Simulation summary

AuSbO2 in R-3m / DFT-r2SCAN / density of states within about 0.2 eV of the Fermi energy: 0.539 states/eV per atom / mean Fermi speed: 3.714 10⁵ m/s
Ni$_2$YSi$_2$ in I4/mmm, no. 139 / DFT-r2SCAN / density of states within about 0.2 eV of the Fermi energy: 0.575 states/eV per atom
NbTa$_5$Sb$_2$ in P$\bar{4}$m2, no. 115, -2% biaxial strain in the (001) plane / DFT-r2SCAN / density of states within about 0.2 eV of the Fermi energy: 0.320 states/eV per atom / strain energy per atom: 20.54 meV per atom / average in-plane normal stress (+ tensile, − compressive): -9.251 GPa
NbMoCN in P4/mmm, no. 123 / DFT-PBEsol / density of states within about 0.2 eV of the Fermi energy: 0.558 states/eV per atom / mean Fermi speed: 6.101 10⁵ m/s
Ta in Fm$\bar{3}$m, no. 225 / revPBE / density of states within about 0.2 eV of the Fermi energy: 1.229 states/eV per atom / mean Fermi speed: 5.463 10⁵ m/s
Li2RhGa in F-43m, +3% biaxial strain in the (001) plane / DFT-PBE / density of states within about 0.2 eV of the Fermi energy: 0.334 states/eV per atom / mean Fermi speed: 7.520 10⁵ m/s
Pt6ZnSn in P4/mmm / DFT-PBEsol / density of states within about 0.2 eV of the Fermi energy: 0.730 states/eV per atom
PtIrSi$_2$ in P2$_1$/m, no. 11, -1.5% biaxial strain in the (100) plane / DFT-PBEsol / density of states within about 0.2 eV of the Fermi energy: 0.151 states/eV per atom / strain energy per atom: 8.737 meV per atom / average in-plane normal stress (+ tensile, − compressive): -6.454 GPa
NiAs-type CrTe in P63/mmc / BLYP / density of states within about 0.2 eV of the Fermi energy: 0.465 states/eV per atom / mean Fermi speed: 3.544 10⁵ m/s / spin polarization around the Fermi energy: 79.76 % / largest atomic spin magnetic moment: 3.823 Bohr magnetons [experiment: ordered moment = 2.45 μB (NiAs type, for Cr)]
Al$_2$CuTi in P4/mmm, no. 123, on the lattice of CoCuAl2 / DFT-r2SCAN / density of states within about 0.2 eV of the Fermi energy: 0.362 states/eV per atom / mean Fermi speed: 5.822 10⁵ m/s
VTiSiGe in Pmm2, no. 25 / DFT-PBE / density of states within about 0.2 eV of the Fermi energy: 0.597 states/eV per atom
Ba2BiTaO6 in P4/mmm / AM05 / density of states within about 0.2 eV of the Fermi energy: 0.093 states/eV per atom
α-WSi$_2$ / revTPSS / density of states within about 0.2 eV of the Fermi energy: 0.085 states/eV per atom
WSiC$_2$ in P3m1, no. 156 / DFT (LDA) / density of states within about 0.2 eV of the Fermi energy: 0.397 states/eV per atom
L12 FeNi$_3$ in Pm$\bar{3}$m, no. 221 / DFT-PBE / density of states within about 0.2 eV of the Fermi energy: 0.766 states/eV per atom / spin polarization around the Fermi energy: -60.83 % / largest atomic spin magnetic moment: 2.899 Bohr magnetons [experiment: ordered moment = 3.1 μB (single crystal, for Fe, 300 K, atomically ordered, neutron scattering)]
HgPtSb$_3$ in I4mm, no. 107 / PBE+D3(BJ) / density of states within about 0.2 eV of the Fermi energy: 0.535 states/eV per atom